Within PBEsol, ZrNbN$_{2}$ (P-6m2, No. 187) is found to have a D(E) averaged from about 0.2 eV below to about 0.2 eV above E$_{F}$ of 0.377 states/eV per atom and a mean Fermi velocity ⟨v$_{F}$⟩ of 4.322 10⁵ m/s.